First-principles data

rhombohedral perovskite BiAlO₃, (11-20) biaxial strain, ε = +0.5%; DFT (PBEsol); volume 11 Å³ per atom
ZrVMo₂N₄ (P-1); r2SCAN+rVV10; calculated band gap 0.0 eV